- 4H-SiC, gold on the carbon site, 4H polytype, C(h) site, q = +3, no phonon-carrier scattering, defect concentration 1×10²⁰ cm⁻³, directionally averaged: r2SCAN + T-matrix and Boltzmann transport (remark: this method missed its lab check on dopants that give free carriers; the defect's scattering is probably a little low) phonon thermal conductivity degradation (T = 300 K) 70 %, thermal resistivity increment ΔW (300 K) 5.4 m K/kW